Simulation summary

r2SCAN+rVV10 predicts that an S atom (in F3S, which has no bond to the surface; bonded to 3 F) of reacted SF4 (split into F3S (with no bond to the surface) and F (on Hf)) on fluorinated monoclinic HfO₂(-111) surface (18.3 F/nm²) (surface coverage 0.76 nm⁻²) (remark: the surface is metastable, as it has a lower form; other products may be lower) has a min. S-F bond distance of 1.53 Å, a maximum bond distance r_max(S–F) of 1.55 Å and a height z (z = 0 at the top heavy atom of the adsorbate-free surface) of 1.2 Å.